When AmSi2O2N2 in P1, no. 1 is calculated with HSE, the calculated electronic band gap is 1.51 eV.
When W2Mo in Fmmm is calculated with r²SCAN, the N(EF) including spin-orbit coupling is 0.40 per eV per atom.
When the Mössbauer hyperfine parameters of 119Sn in Ag4Au2Sn3 in C2/m, no. 12 is calculated with r²SCAN, the mean isomer shift δ with respect to CaSnO3 or SnO2 is 2.19 mm/s.
We ran r²SCAN on Na6Po2O in P-3m1 and found that its electric field gradient Vzz at Na is -1.99 ×10²¹ V/m², its η of the EFG at Na is 0.25, its magnitude of the Na quadrupole coupling constant is 5.00 MHz, its highest NQR transition frequency for Na is 2.52 MHz, its electric field gradient Vzz at Po is 3.75 ×10²¹ V/m² and its η of the EFG at Po is 0.00.
When BaCo2Sn2O7 in C2/m, no. 12 is calculated with HSE, the calculated electronic band gap is 2.21 eV.
We ran r²SCAN on Fe3Sn in Pm-3m and found that its avg. Bader charge (Fe) is 0.06 e and its avg. Bader charge (Sn) is -0.17 e.
We ran r²SCAN on Sr4Pd4O11 in P1, no. 1 and found that its calculated electronic band gap is 0.06 eV.
When Dy2Fe17C3 in R-3m, no. 166 is calculated with r²SCAN, the electric field gradient Vzz at C is 0.84 ×10²¹ V/m² and the η of the EFG at C is 0.36.
We ran r²SCAN on In2ZrF11 in Ibam and found that its F 2p orbital occupancy per atom is 5.5 and its VBM-referenced center of mass of the occupied F 2p partial DOS is -1.72 eV.
We ran r2SCAN+U on NaFe3Al6Si6O21(BO3)3F in R3m, no. 160 and found that its elastic modulus c11 is 323 GPa, its elastic modulus c12 is 114 GPa, its elastic modulus c13 is 55.2 GPa, its elastic modulus c33 is 167 GPa, its elastic modulus c44 is 68.5 GPa and its elastic modulus c14 is -12.0 GPa.
We ran r2SCAN+rVV10 on La4BiTeS2 in Imma, no. 74 and found that its unscreened Drude plasma energy is 2.52 eV, its minimum Drude plasma frequency over polarization directions is 2.35 eV, its energy of the lowest plasmon mode is 10.76 eV, its solar absorptance of an opaque sample is 61 %, its daylight transmittance of a 10 nm film is 57 % and its width of the photon-energy range with hyperbolic dispersion is 0.00 eV.
We ran HSE on C8H8CuN2O6 in P2_1/c, no. 14 and found that its calculated smallest direct band-gap energy Eg,dir is 4.77 eV.
When HfCo4Al8 in I4/mmm, no. 139 is calculated with r²SCAN, the small-sphere absorption in water over the 400–700 nm range is 16 μm²/μm³ and the small-sphere absorption in water over the 700–1350 nm range is 6.5 μm²/μm³.
We ran r2SCAN+U on molybdenum(IV) oxide (MoO2) in Fm-3m, no. 225 and found that its distance between the nearest molybdenum and oxygen atoms is 2.14 angstrom.
We ran r2SCAN+rVV10 on Cs3Sn2I9 in P-3m1, no. 164 and found that its wavelength of the dip in reflectivity is 610 nm and its dip reflectivity R_dip is 11 %.
We ran r²SCAN on Ca4MgGa3 in P4/mmm and found that its small-sphere absorption in water over the 400–700 nm range is 22 μm²/μm³ and its small-sphere absorption in water over the 700–1350 nm range is 7.1 μm²/μm³.